First-principles data

Task: estimate the HSE06 result for Pd9PtAl4 (space group P1, #1) (far configuration).
Answer: electronic density of states near the Fermi level (within about 0.4 eV) 0.263 states/eV per atom

Task: estimate the HSE06 result for a neutral C interstitial in Y5C (space group R-3m) (24-atom cell, Y-rich) (remark: doubtful: it includes the strain energy of another functional's geometry).
Answer: formation enthalpy 0.3 eV

Task: estimate the WC result for the La3CoBi (100) surface (space group I4/mcm, #140) (11.2-Å-thick slab).
Answer: calculated bandgap 0.0 eV

Task: estimate the rVV10 result for a sheet of PbGe2Br6 (space group C2/m) (2 layers) (remark: doubtful).
Answer: directional harmonic mean hole mass ⟨1/mh*⟩⁻¹ 1.401 mₑ